Computed values

According to HSE06 (partly with r²SCAN force constants) + T-matrix and Boltzmann transport, iridium at a substitutional site in C (space group Fd-3m) (charge -1, no free-carrier scattering) (remark: the same calculation in r2SCAN missed its lab check on dopants that give free carriers; rough, as it's largely extrapolated to long waves; from a small supercell, whose images affect the defect strongly; the force constants are rough) has a κ_lat(300 K) at a defect concentration of 1×10²¹ cm⁻³ of 77.0 W m⁻¹ K⁻¹.

At the PBEsol (partly with r²SCAN force constants) + T-matrix and Boltzmann transport level, a lithium-on-carbon substitution in 4H-CSi (space group P6₃mc) (4H polytype, quasi-cubic (k) C site, charge +1, Li relaxed off the site, like an interstitial beside a vacancy, no free-carrier scattering, averaged over directions) (remark: the same calculation in r2SCAN missed its lab check on dopants that give free carriers; the defect's scattering is probably a little low; rough, as it's largely extrapolated to long waves; from a small supercell, whose images affect the defect strongly; sensitive to a small gap between the defect's levels) shows a κ_lat(300 K) at a defect concentration of 1×10²¹ cm⁻³ of 44.4 W m⁻¹ K⁻¹.